{"formula": "C54 titanium disilicide", "sg": "Fddd", "case": "(010) face, thickness t = 8.3 Å", "xc": "GGA-PBE", "electronic density of states near the Fermi level (within about 0.2 eV) [states/eV per atom]": 0.554}
{"formula": "orthorhombic platinum monogermanide", "case": "(010) face, thickness t = 3.7 Å", "xc": "GGA-PBEsol", "remark": "doubtful", "electronic density of states near the Fermi level (within about 0.2 eV) [states/eV per atom]": 0.325}
{"formula": "BeGeAs₂", "sg": "P3m1", "case": "(11-20) face, thickness t = 5.7 Å", "xc": "GGA-PBEsol", "remark": "doubtful", "electronic density of states near the Fermi level (within about 0.2 eV) [states/eV per atom]": 0.147}
{"formula": "indium monophosphide (InP)", "case": "(110)-oriented slab, roughly 8 Å in thickness, outermost In sites occupied by Ga", "xc": "PW91", "electronic density of states near the Fermi level (within about 0.2 eV) [states/eV per atom]": 0.376}
{"formula": "Re₃Ni", "sg": "P6₃/mmc", "case": "(0001) face, thickness t = 6.6 Å", "xc": "optB88-vdW", "electronic density of states near the Fermi level (within about 0.2 eV) [states/eV per atom]": 1.004}
{"formula": "Fe₃Co", "sg": "Cmmm", "case": "(010) face, thickness t = 4.0 Å", "xc": "LDA", "electronic density of states near the Fermi level (within about 0.2 eV) [states/eV per atom]": 1.034, "spin polarization around the Fermi energy [%]": -45.27, "largest atomic spin magnetic moment [μ_B]": 2.590}
{"formula": "CoMoS₂Se₂", "sg": "Cm", "case": "nanosheet, thickness 1 layer", "xc": "rev-vdW-DF2", "electronic density of states near the Fermi level (within about 0.2 eV) [states/eV per atom]": 0.593, "spin polarization around the Fermi energy [%]": 44.74, "largest atomic spin magnetic moment [μ_B]": 0.683}
{"formula": "TiSi", "sg": "Cmmm", "xc": "GGA-PBEsol", "electronic density of states near the Fermi level (within about 0.2 eV) [states/eV per atom]": 0.539, "average band velocity magnitude at E_F [10⁵ m/s]": 4.411}
{"formula": "CoNi", "sg": "P4/mmm", "case": "(110) face, thickness t = 5.2 Å", "xc": "GGA-PBEsol", "electronic density of states near the Fermi level (within about 0.2 eV) [states/eV per atom]": 1.562, "spin polarization around the Fermi energy [%]": -77.91, "largest atomic spin magnetic moment [μ_B]": 1.931}
{"formula": "PtAl2", "sg": "I4/mcm", "case": "(100) surface, 9.1 Å film", "xc": "GGA-PBE", "remark": "doubtful", "electronic density of states near the Fermi level (within about 0.2 eV) [states/eV per atom]": 0.440}
{"formula": "CoNiGeSi", "sg": "Pmc21", "case": "(010) surface, 17.4 Å film", "xc": "GGA-PBEsol", "electronic density of states near the Fermi level (within about 0.2 eV) [states/eV per atom]": 0.356}
{"formula": "SnGe", "sg": "R-3m", "xc": "BLYP", "electronic density of states near the Fermi level (within about 0.2 eV) [states/eV per atom]": 0.161, "average band velocity magnitude at E_F [10⁵ m/s]": 5.158}
{"formula": "TaNbC", "sg": "P3m1", "case": "(11-20) face, thickness t = 7.8 Å", "xc": "GGA-PBEsol", "electronic density of states near the Fermi level (within about 0.2 eV) [states/eV per atom]": 0.625}
{"formula": "L12 Fe3Ga", "sg": "Pm-3m", "case": "(111) surface, 4.2 Å film", "xc": "LDA", "electronic density of states near the Fermi level (within about 0.2 eV) [states/eV per atom]": 1.416, "spin polarization around the Fermi energy [%]": 21.00, "largest atomic spin magnetic moment [μ_B]": 1.733}
{"formula": "HfTaB₂", "sg": "P4/mmm", "case": "(110) face, thickness t = 9.3 Å", "xc": "GGA-PBEsol", "electronic density of states near the Fermi level (within about 0.2 eV) [states/eV per atom]": 0.591}
{"formula": "CaFe₂P₂", "sg": "I4/mmm", "case": "(101) face, thickness t = 7.1 Å", "xc": "GGA-PBE", "remark": "doubtful", "electronic density of states near the Fermi level (within about 0.2 eV) [states/eV per atom]": 1.096}
{"formula": "Fe₂AlB₂ MAB phase", "case": "(100) face, thickness t = 5.8 Å", "xc": "GGA-PBEsol", "electronic density of states near the Fermi level (within about 0.2 eV) [states/eV per atom]": 0.812, "spin polarization around the Fermi energy [%]": -22.57, "largest atomic spin magnetic moment [μ_B]": 1.244}
{"formula": "zirconium(IV) carbide (ZrC)", "case": "(110)-oriented slab, roughly 8 Å in thickness, outermost Zr sites occupied by Hf", "xc": "r2SCAN+SOC", "electronic density of states near the Fermi level (within about 0.2 eV) [states/eV per atom]": 0.408}
{"formula": "Bi3Sb", "sg": "Cm", "case": "(010) surface, 6.8 Å film", "xc": "GGA-PBEsol", "electronic density of states near the Fermi level (within about 0.2 eV) [states/eV per atom]": 0.268}
{"formula": "delta-Al3Ni2", "sg": "P-3m1", "case": "(0001) surface, 14.7 Å film", "xc": "r²SCAN", "electronic density of states near the Fermi level (within about 0.2 eV) [states/eV per atom]": 0.239}
{"formula": "silver subfluoride (Ag2F)", "sg": "P-3m1", "case": "(11-20) surface, 7.4 Å film", "xc": "revPBE+D3(BJ)", "electronic density of states near the Fermi level (within about 0.2 eV) [states/eV per atom]": 0.131}
{"formula": "L12 Ni₃Fe", "case": "(111) face, thickness t = 4.1 Å", "xc": "revPBE", "electronic density of states near the Fermi level (within about 0.2 eV) [states/eV per atom]": 1.185, "spin polarization around the Fermi energy [%]": -67.17, "largest atomic spin magnetic moment [μ_B]": 2.923}
{"formula": "ZrTiC₂", "sg": "Pmmn", "case": "(010) face, thickness t = 4.8 Å", "xc": "LDA", "electronic density of states near the Fermi level (within about 0.2 eV) [states/eV per atom]": 0.699}
{"formula": "PtNiGe2", "sg": "P21/m", "case": "(010) surface, 3.6 Å film", "xc": "GGA-PBE", "electronic density of states near the Fermi level (within about 0.2 eV) [states/eV per atom]": 0.500}